Calculated properties

Task: estimate the DFT-r2SCAN result for BP (P-6m2) (-1% biaxial strain in the (0001) plane).
Answer: mean electron effective mass 0.32 electron masses
In the lab, unstrained BP (zincblende, F-43m) shows an electron mass of 0.67 m_e (300 K).

Task: estimate the DFT (LDA) result for Li2BiNbO6 (R-3).
Answer: mean electron effective mass 0.75 electron masses

Task: estimate the GLLB-SC result for baddeleyite-type TiO2 (P21/c) (remark: doubtful).
Answer: mean electron effective mass 2.33 electron masses
When TiO2 (anatase, I41/amd) is measured, the electron mass is 1 m_e (approximate).

Task: estimate the DFT (LDA) result for Ba1 Hf2 O6 Sn1 (P4/mmm) (at a pressure of 5 GPa) (remark: doubtful).
Answer: mean electron effective mass 0.83 electron masses

Q: What does GLLB-SC give for ordered Hg0.5Zn0.5S (P6_3mc) (at a pressure of 3 GPa)?
A: The mean electron effective mass is 0.12 electron masses.

Q: What does r2SCAN+D3(BJ) give for high quartz (SiO2) (+0.75% strain applied along the [1-100] axis)?
A: The mean electron effective mass is 0.52 electron masses.
As measured, SiO2 (amorphous) has an electron mass of 0.5 m_e (film, tunnelling effective mass, thermally grown thin oxide, Fowler-Nordheim tunnelling).

Q: What does PBE+D3(BJ) give for cubic CsO4Cl (+1% strain applied along the [110] axis)?
A: The mean electron effective mass is 0.57 electron masses.

Task: estimate the DFT-PBEsol result for ordered Rb0.5Li0.5Se (P6_3/mmc) (in the KLiSe2 lattice).
Answer: mean electron effective mass 0.56 electron masses

Task: estimate the DFT-PBE result for monoclinic AlNbO4 (C2/m) (+1% uniaxial strain along [001], other dimensions held) (remark: doubtful).
Answer: mean electron effective mass 1.29 electron masses

Task: estimate the rev-vdW-DF2 result for ordered K0.5Li0.5TaO3 (R3) (biaxial ε∥ = -1.2%, (0001) plane).
Answer: mean electron effective mass 0.76 electron masses

Task: estimate the RPBE result for cubic BaSnO3 (remark: doubtful: the gap is so narrow that the bands may be inverted).
Answer: mean electron effective mass 0.11 electron masses
Experimentally, BaSnO3 (cubic perovskite, Pm-3m) has an electron mass of 0.19 m_e (film, 1.6e+19 carriers per cm³, n-type doped).

Task: estimate the DFT-PBE result for Al1 Ga1 O3 (Pmn2_1) (biaxial ε∥ = -0.5%, (001) plane).
Answer: mean electron effective mass 0.38 electron masses

Q: What does DFT-PBEsol give for tetragonal ZrO2 (+1% strain applied along the [110] axis)?
A: The mean electron effective mass is 0.75 electron masses.

Q: What does DFT-PBE give for a sheet of BiCl3 (-0.8% uniaxial strain in its plane, at right angles to a shortest lattice vector)?
A: The mean electron effective mass is 0.79 electron masses.

Task: estimate the DFT-PBE result for Ba3 O9 Ti2 Zr1 (Amm2).
Answer: mean electron effective mass 0.85 electron masses

Q: What does DFT-r2SCAN give for In2 N4 Sc1 Y1 (Pm) (ε_biax = +3% in the (001) plane, all other strains zero)?
A: The mean electron effective mass is 0.20 electron masses.

Q: What does DFT-PBEsol give for Cu8 O3 S1 (P-42m)?
A: The mean electron effective mass is 0.35 electron masses.

Task: estimate the DFT-PBE result for N8 Si3 Zr3 (P-6) (in the Ge3Si3N8 lattice).
Answer: mean electron effective mass 0.48 electron masses

Task: estimate the DFT-PBEsol result for ordered Hf0.25Zr0.5Ti0.25O2 (C222) (-3% [100] uniaxial strain, lateral dimensions fixed).
Answer: mean electron effective mass 0.80 electron masses

Task: estimate the DFT-PBE result for Al2 La1 O6 Y1 (R32) (biaxial ε∥ = -2.4%, (0001) plane).
Answer: mean electron effective mass 1.14 electron masses

Task: estimate the DFT-PBE result for Ruddlesden–Popper Sr3Ti2O7 (ε_biax = +2% in the (001) plane, all other strains zero).
Answer: mean electron effective mass 0.66 electron masses

Q: What does PW91 give for Al2 Lu1 O6 Y1 (Fm-3m)?
A: The mean electron effective mass is 0.45 electron masses.

Q: What does DFT-PBEsol give for ordered CaBr1.5Cl0.5 (Pm) (-1.2% strain applied along the [001] axis)?
A: The mean electron effective mass is 0.72 electron masses.

Q: What does PBE+D3(BJ) give for ordered MoTe0.75S1.25 (Cm) (biaxial ε∥ = -1.5%, (100) plane)?
A: The mean electron effective mass is 0.55 electron masses.

Q: What does rev-vdW-DF2 give for ordered Sn0.5Ge0.5S (Pmn2_1) (shear strain of +3.6% between the [001] and [100] directions) (remark: doubtful)?
A: The mean electron effective mass is 0.32 electron masses.

Q: What does DFT-PBE give for GeHfO4 (P21/c)?
A: The mean electron effective mass is 0.41 electron masses.

Q: What does DFT-PBE give for α-quartz GeO2 (P3221) (+2% biaxial strain in the (10-10) plane, other dimensions held)?
A: The mean electron effective mass is 0.43 electron masses.

Task: estimate the DFT-PBEsol result for CaZnAsI (Pmm2).
Answer: mean electron effective mass 0.22 electron masses

Task: estimate the DFT-PBE result for ScGaAlN3 (I4mm) (-3% biaxial strain in the (001) plane, other dimensions held) (remark: doubtful).
Answer: mean electron effective mass 0.21 electron masses

Task: estimate the DFT-PBE result for Ge1 O4 Zr1 (P-4m2).
Answer: mean electron effective mass 0.26 electron masses

Q: What does DFT-r2SCAN give for Cl4 K2 Pd1 (P4/mmm) (biaxial ε∥ = +3.6%, (100) plane)?
A: The mean electron effective mass is 1.14 electron masses.

Task: estimate the GLLB-SC result for a two-dimensional crystal of Bi1 Sb1 Se1 Te2 (uniaxial strain of +4.5% in the sheet plane, transverse to the shortest primitive vector).
Answer: mean electron effective mass 0.11 electron masses